## NaCs3Te4 in Immm, No. 71, (010) surface plane, 6.5 Å slab
DFT-PBEsol results
electron affinity: 1.91 eV

## bismuth diselenide in C2/m, No. 12, isolated sheet, 2 ML
HSE06+D3 results
electron affinity: 3.70 eV